Mn₂Co₃Al in Cmmm | MACE-MPA-0 (machine-learned potential) | Voigt–Reuss–Hill shear modulus: 102.4 GPa | isotropic Young's modulus in the Voigt–Reuss–Hill (VRH) scheme: 256.1 GPa | Poisson's ratio (Voigt–Reuss–Hill average): 0.250 | longitudinal wave velocity of the polycrystalline aggregate: 6.464 km/s | transverse sound velocity vt of the polycrystalline aggregate: 3.731 km/s | Debye temperature derived from elastic moduli: 541.7 K
ordered In₀.₅Ga₁.₅NSb in C2 | PET-OMat-S (machine-learned potential) | Voigt–Reuss–Hill shear modulus: 43.01 GPa | isotropic Young's modulus in the Voigt–Reuss–Hill (VRH) scheme: 108.9 GPa | Poisson's ratio (Voigt–Reuss–Hill average): 0.266
Nb₂GeO₆ in Cc | PBEsol | Voigt–Reuss–Hill shear modulus: 54.94 GPa | isotropic Young's modulus in the Voigt–Reuss–Hill (VRH) scheme: 140.0 GPa | Poisson's ratio (Voigt–Reuss–Hill average): 0.274
Zn₃CuSn₃SiP₈ in C2 | PET-MAD-S 1.6 (machine-learned potential) | Voigt–Reuss–Hill shear modulus: 39.55 GPa | isotropic Young's modulus in the Voigt–Reuss–Hill (VRH) scheme: 100.2 GPa | highest phonon frequency at q = 0 for the cell used in the calculation: 421.0 1/cm | ΔE_mix vs. C2 Zn₄Sn₃SiP₈ and C2 Cu₄Sn₃SiP₈: -5.311 meV/atom | Poisson's ratio (Voigt–Reuss–Hill average): 0.267 | longitudinal wave velocity of the polycrystalline aggregate: 5.353 km/s